Computed values

Calculations on Al1 Ga2 N1 P2 (space group I-4m2) with revPBE0 yield a calculated band gap of 2.25 eV.
Calculations on In5Al3As4Sb4 (space group R3m) with PET-OMat-S (machine-learned potential) yield a lowest optical phonon at the zone centre (negative if imaginary) of 20.68 cm⁻¹.
With r²SCAN, we obtain for C3 Ge4 Sn1 (space group P3m1) (remark: without LO-TO splitting) a top optical phonon of 801 cm-1.
With r²SCAN, we obtain for Bi1 H4 Mo1 Sr4 (space group Cmmm) a density of 4.677 g/cm³, a mean distance to the nearest neighbour of 2.677 Å, a lattice constant a of 5.722 Å, a lattice constant b of 14.30 Å, a lattice constant c of 5.721 Å and a mean distance from Bi to its 20 nearest neighbours of 3.896 Å.